Computed values

With r²SCAN, we obtain for the O atom (of those within 4 Å) whose 1s level changes most at an O vacancy (charge 0) in amorphous In-Ga oxide (In:Ga = 1:5) (remark: such values missed their lab check; a learned potential made the glass; some sites include a lasting rearrangement of the glass) a 32-site mean of the magnitude of C_Q = eQV_zz/h for O-17 of 5.06 MHz, a smallest absolute ¹⁷O quadrupole coupling constant C_Q among 32 sites of 2.90 MHz, a 32-site maximum of the magnitude of C_Q = eQV_zz/h for O-17 of 6.51 MHz, a spread (1 s.d.) in the absolute value of the nuclear quadrupole coupling constant C_Q of ¹⁷O among 32 sites of 0.92 MHz, an average absolute quadrupolar coupling constant C_Q of O-17, 4 sites bonded to 2 Ga of 5.12 MHz and an average absolute quadrupolar coupling constant C_Q of O-17, 15 sites bonded to 3 Ga of 5.41 MHz. Calculations on the O atom (of those within 4 Å) whose 1s level changes most at an O vacancy holding one H (charge +1) in a-In-Ga-O (cation ratio In:Ga = 3:1) with LAK on r2SCAN geometries (remark: such values missed their lab check; a learned potential made the glass; some sites aren't minima in HSE06; some sites include a lasting rearrangement of the glass) yield a mean abs(C_Q) of ¹⁷O bonded to 3 In and 1 Ga (5 sites) of 2.04 MHz and an average absolute quadrupolar coupling constant C_Q of O-17, 7 sites bonded to 4 In of 2.10 MHz. With LAK on r2SCAN geometries, we obtain for the O atom (of those within 4 Å) whose 1s level changes most at an O vacancy holding one H (charge +1) in amorphous In-Ga-Zn oxide (In:Ga:Zn = 1:3:2) (remark: such values missed their lab check; a learned potential made the glass; some sites include a lasting rearrangement of the glass) a 24-site mean of the magnitude of C_Q = eQV_zz/h for O-17 of 3.93 MHz, a smallest absolute ¹⁷O quadrupole coupling constant C_Q among 24 sites of 1.34 MHz, a 24-site maximum of the magnitude of C_Q = eQV_zz/h for O-17 of 6.04 MHz, a spread (1 s.d.) in the absolute value of the nuclear quadrupole coupling constant C_Q of ¹⁷O among 24 sites of 1.37 MHz and a mean abs(C_Q) of ¹⁷O bonded to 2 Ga and 1 Zn (6 sites) of 4.81 MHz. With HSE06 on r2SCAN geometries, we obtain for the O atom (of those within 4 Å) whose 1s level changes most at interstitial H (charge -1) in a-Ga-Zn-O (cation ratio Ga:Zn = 1:2) (remark: such values missed their lab check; a learned potential made the glass; some sites include a lasting rearrangement of the glass; most sites probably have a lower form) a mean abs(C_Q) of ¹⁷O bonded to 1 Ga and 3 Zn (6 sites) of 3.02 MHz and an average absolute quadrupolar coupling constant C_Q of O-17, 5 sites bonded to 4 Zn of 2.82 MHz.